First-principles data

## Fe in Im$\bar{3}$m, (100) cleavage with H occupying interstitial sites on the fracture plane, Γ_H = 3.22 nm⁻² (1 per 4 primitive 2D cells), cell charge q = 0, cleaved between atomic planes spaced by 1.39 Å
RPBE on rescaled PBEsol geometries results
change in the relaxed work of separation per H atom (its segregation energy from the crystal to the new surface, negative if it embrittles): -0.47 eV
relative change in the relaxed work of separation (from the pure crystal's): -5.2 %

## clean (111) surface of Cu$_{2}$O, C atom (in C4H10AlO; bonded to H, O and 2 C) of reacted AlMe2(OiPr) (split into C4H10AlO (on Cu and O) and CH3 (on O)), coverage 0.81 × 10¹⁴ cm⁻²
r2SCAN on r2SCAN+rVV10 geometries results
remark: another termination may be more stable; the surface is metastable, as it has a lower form; includes a rearrangement of the slab; other products may be lower
Bader charge of C (ground state): 0.69 e
Bader charge of C (with the core hole, counting its charge): -0.46 e
adsorbate's gain of Bader electrons with the core hole (which overstates the charge transfer): 0.18

## elementary step *SiHCl$_{3}$ → *SiCl$_{3}$ + *H on Si-terminated C54-TiSi$_{2}$(111) in the presence of 3.7 preadsorbed N(CH$_{3}$)$_{2}$ per nm², surface cell area 1.36 nm²
RPBE//rev-vdW-DF2 results
remark: the barrier may be too high, as the path starts above the reactants' lowest state; the layer rearranges into a higher form than its reference, and a lower one may exist; DFT didn't follow the whole path; the reactant is unbound in this method, so this means little
activation barrier from the adsorbed reactant: 1.91 eV

## stibnite (Sb$_{2}$S$_{3}$), Pd at an interstitial site (Pd$_{i}$)
DD-RSH-CAM results
remark: a lower state may be missing; a charge may not be stable; a further charge may be stable; this method missed its lab check
highest stable charge: 4 e